First-principles data

With DFT-LDA, we obtain for rutile TiO2 ((111) film strained 50% of the way to the lattice of WO2, space group C2/c, the ideal rutile cell's axes a ≤ b, single domain at 0 K and fixed strain) (remark: the same calculation in r2SCAN+rVV10 missed its lab check; undoped rutile TiO2 comes out much too soft) an average total (electronic + ionic) dielectric constant of 146, a static dielectric constant εs normal to the film plane of 162, an a-axis static dielectric constant of 96.6, a b-axis static dielectric constant of 96.6 and a static εr along c of 243.

Calculations on monoclinic (P21/c) ZrO2 with N on 3.12% of the anion sites and H on 3.12% of the anion sites (relaxed lattice, Zr32O60N2H2 simulation cell) with DFT-LDA yield a mean strain-clamped static permittivity, electronic plus ionic of 19.2, a lowest eigenvalue of the clamped static dielectric tensor of 16.2, a middle principal static relative permittivity at fixed strain of 20.1 and a largest principal static relative permittivity ε^S of 21.2.

With DFT-LDA, we obtain for perovskite SrTiO3 with 4 Ca for Sr in 8 formula units (one quasi-random cell, (001) film clamped to the lattice of SrRuO3, space group Pm, pseudocubic axes a ≤ b, single domain at 0 K and fixed strain) (remark: the same calculation in r2SCAN+rVV10 missed its lab check; the perovskite cell's tilts and polarity may come from its cation order; for one orientation of the dopants; the cell is polar, so this may be a frozen ferroelectric's response; omits the quantum motion that keeps real SrTiO3 non-polar) an average total (electronic + ionic) dielectric constant of 94.1, a static dielectric constant εs normal to the film plane of 81.0, an a-axis static dielectric constant of 40.0, a b-axis static dielectric constant of 161 and a static εr along c of 81.0.

With GGA-PBEsol, we obtain for TiO2 in the anatase structure with Ti-site substitution of 6 Hf per 8 f.u. (single quasi-random structure, sp. gr. C2/m, a ≤ b (ideal anatase axes), single domain at 0 K, cell fixed at its stress-free shape and volume) (remark: the same calculation in r2SCAN+rVV10 missed its lab check) an average total (electronic + ionic) dielectric constant of 19.8, an a-axis static dielectric constant of 22.7, a b-axis static dielectric constant of 21.6 and a static εr along c of 14.9.